Task: estimate the EOM-CCSD result for Cs₂MgF₄ (space group I4/mmm).
Answer: average optical absorption energy of the F center from EOM-CCSD 3.28 eV, EOM-CCSD energy of the lowest component of the F-centre absorption band 3.067 eV and F-center band splitting (EOM-CCSD) 0.32 eV

Task: estimate the EOM-CCSD result for Rb₂MgBr₄ (space group I4/mmm).
Answer: average optical absorption energy of the F center from EOM-CCSD 2.63 eV, EOM-CCSD energy of the lowest component of the F-centre absorption band 2.258 eV and F-center band splitting (EOM-CCSD) 0.56 eV

Task: estimate the EOM-CCSD result for Sr₂OTe (space group P4/nmm).
Answer: average optical absorption energy of the F center from EOM-CCSD 2.46 eV, EOM-CCSD energy of the lowest component of the F-centre absorption band 2.29 eV and F-center band splitting (EOM-CCSD) 0.52 eV

Task: estimate the EOM-CCSD result for Cs₆SBr₄ (space group R3̄c).
Answer: average optical absorption energy of the F center from EOM-CCSD 1.86 eV, EOM-CCSD energy of the lowest component of the F-centre absorption band 1.55 eV and F-center band splitting (EOM-CCSD) 0.66 eV